DFT results

Formula & Symmetry & Case & Theory & Remark & Result \\
\hline
SnSrB2S6 & No. 148 & temp. 300 K & r²SCAN & - & single-grain lattice thermal conductivity κl (a axis, 100 nm grain) 1.2 W m⁻¹ K⁻¹; lattice thermal conductivity along the b axis within a single 100 nm grain 1.2 W m⁻¹ K⁻¹; grain-interior phonon thermal conductivity parallel to c at 100 nm grain size 0.84 W m⁻¹ K⁻¹ \\
Ga2MgS4 & No. 166 & - & r2SCAN+rVV10 & - & specific heat at constant volume at 298 K 0.528 J/(g K) \\
Ta6S & No. 2 & - & r²SCAN & - & axial strain εa (%) at a volume strain of 1% 0.44; percent change in lattice parameter b per 1% change in volume 0.27; Δc/c0 in percent at a ΔV/V0 of 1% 0.30 \\
BaAs2O6 & No. 15 & valence-band holes & HSE06 + spin-orbit coupling & - & absolute Seebeck coefficient S(T = 900 K) at doping level N = 1e+18 cm⁻³ 758 uV/K; absolute Seebeck coefficient S(T = 900 K) at doping level N = 1e+19 cm⁻³ 560 uV/K; absolute Seebeck coefficient S(T = 900 K) at doping level N = 1e+20 cm⁻³ 361 uV/K; absolute Seebeck coefficient S(T = 900 K) at doping level N = 1e+21 cm⁻³ 164 uV/K \\
Mg3Cr2Si3O12 & Ia-3d & - & HSE06 & - & high-frequency dielectric constant ε∞ 3.32; refractive index (RI) 1.82; linear birefringence 0.000; reflectivity below the band gap 0.085; optical polarizability 20.4 Å³ per formula unit \\
bismuthinite (Bi2S3) & No. 62 & - & r2SCAN+rVV10 & - & axial strain εa (%) at a volume strain of 1% 0.59; percent change in lattice parameter b per 1% change in volume 0.13; Δc/c0 in percent at a ΔV/V0 of 1% 0.28 \\
Ge5Si11 & No. 1 & - & r2SCAN + spin-orbit coupling & The undoped crystal's own electrons and holes change the coefficient by 10 μV/K or more up to 10¹⁹ per cm³ at 900 K, and the second set's often at heavier doping and lower temperature too. Those values hang on the gap, and on giving electrons and holes the same relaxation time. r2SCAN usually makes a gap too narrow. HSE06 gives these bands a gap of 1.03 eV & intrinsic carrier density at 600 K 6.6e+16 cm⁻³; intrinsic carrier density at 900 K 1.4e+18 cm⁻³ \\
IrAg2BaF8 & No. 10 & - & r²SCAN & has imaginary modes; may be too low, without LO-TO splitting & ω_max 619 cm^-1 \\
AlAgSiO4 & No. 82 & conduction electrons & HSE06 + spin-orbit coupling & - & absolute Seebeck coefficient S(T = 600 K) at doping level N = 1e+18 cm⁻³ -485 uV/K; absolute Seebeck coefficient S(T = 600 K) at doping level N = 1e+19 cm⁻³ -290 uV/K; absolute Seebeck coefficient S(T = 600 K) at doping level N = 1e+20 cm⁻³ -118 uV/K \\
IrMgTb4 & No. 216 & - & r²SCAN & - & superconducting gap parameter Δ without local 4f moments 0.10 meV; London magnetic penetration depth with 4f moments neglected 140 nm; superconducting coherence length without 4f magnetic moments 270 nm; γ (with electron-phonon mass enhancement) 17 mJ/(K² mol of formula units); total density of states at EF (spin up + spin down) 0.79 per eV per atom; Drude plasma energy 1.7 eV \\
dolomite-type BaTiB2O6 & - & - & r²SCAN & - & strongest infrared line wavenumber 1215 cm^-1; intensity of the strongest IR band 8385 km/mol; combined IR intensity of all vibrational modes 14734 km/mol; highest LO frequency of the IR-active modes 1404 cm^-1 \\
ErCu3O8Se2Cl francisite & - & - & r2SCAN and HSE06 & - & highest LO frequency of the IR-active modes 824 cm^-1 \\